crystal & system & functional & Wiberg index of the scissile Ga–P bond to the leaving group & q$_{IAO}$(central Ga) [e] & intrinsic atomic orbital (IAO) charge of the departing phosphorus [e] \\
\hline
INT2 for Ga–P cleavage by H$_3$PO$_4$ in the GaP cluster model Ga(OH)$_2$(H$_2$O)-PH$_2$ in aqueous solution & no further explicit waters, etchant at 1 mol/L, a path on which the metal first binds the new group; at this point: with the bond whole and a new group other than water on the metal & ωB97M-V/SMD//B3LYP-D4 & 0.71 & 1.22 & 0.33 \\
INT1 of H$_2$O$_2$ oxidation of the Ga-P bond in the GaP cluster model GaCl$_2$(H$_2$O)-PH$_2$ in water & 3 further explicit waters, etchant at 1 mol/L, multistep oxidation; at this point: with the bond whole and no new group other than water on the metal & ωB97M-V/SMD//B3LYP-D4 & 0.48 & 0.91 & 0.24 \\